Ni4CuIn (F-43m), neutral indium-on-nickel antisite (InNi), 24-atom cell by HISS (remark: not the ground state; doubtful) → density of states within about 0.4 eV of the Fermi level 0.507 states/eV per atom
PdCuZn2 (P4/mmm), neutral palladium vacancy (VPd), 32-atom cell by r²SCAN+rVV10 → density of states within about 0.4 eV of the Fermi level 0.301 states/eV per atom
ZrW13B14 (C2) by DFT-PBEsol → density of states within about 0.4 eV of the Fermi level 0.367 states/eV per atom
iron monoboride (FeB) (Cmcm), antimony atom occupying an iron lattice site (SbFe), 1 in 12 by DFT (LDA) → density of states within about 0.4 eV of the Fermi level 0.803 states/eV per atom, spin polarisation near the Fermi level -44.69 %, net spin moment of the cell 13.2 μB, largest spin moment on one atom 1.480 μB
TaRuRhNi (Pmmm) by optB88-vdW → density of states within about 0.4 eV of the Fermi level 0.840 states/eV per atom
ZrTiN (Pmn21), C substituting for N, 1 in 8 by DFT-PBEsol → density of states within about 0.4 eV of the Fermi level 0.572 states/eV per atom
Hf5TiN6 (P-6m2), V substituting for Ti, 1 in 4 by DFT (r2SCAN) → density of states within about 0.4 eV of the Fermi level 0.262 states/eV per atom
Ir7In (Fm-3m), neutral In vacancy, 32-atom cell by DFT-PBEsol (remark: doubtful) → density of states within about 0.4 eV of the Fermi level 0.861 states/eV per atom
Na2MnSnO4 (P2/m), neutral manganese vacancy (VMn), 32-atom cell by DFT (r2SCAN) → density of states within about 0.4 eV of the Fermi level 0.041 states/eV per atom, spin polarisation near the Fermi level 95.41 %, net spin moment of the cell 13 μB, largest spin moment on one atom 4.322 μB
Zr3C2 (R-3m), neutral hydrogen in an interstitial position (H_i), 35-atom cell by HLE17 → density of states within about 0.4 eV of the Fermi level 0.575 states/eV per atom
V6SiC3 (P21/m), indium atom occupying a silicon lattice site (In_Si), 1 in 4 by hybrid DFT (HSE06) → density of states within about 0.4 eV of the Fermi level 0.441 states/eV per atom
TaMo2S6 (Cm) by rev-vdW-DF2 → density of states within about 0.4 eV of the Fermi level 0.320 states/eV per atom
LaGa3 (P63/mmc) by DFT (r2SCAN) → density of states within about 0.4 eV of the Fermi level 0.287 states/eV per atom
Ca2Pd3Ag (R-3m), yttrium atom occupying a calcium lattice site (YCa), 12.5% Y by DFT-PBEsol → density of states within about 0.4 eV of the Fermi level 0.429 states/eV per atom
AgSbTe (C2/m) by DFT (r2SCAN) → density of states within about 0.4 eV of the Fermi level 0.217 states/eV per atom
Sn4Sb3Te (Cmmm), neutral Sb vacancy (site 1 of 2), 32-atom cell by HSE12s → density of states within about 0.4 eV of the Fermi level 0.418 states/eV per atom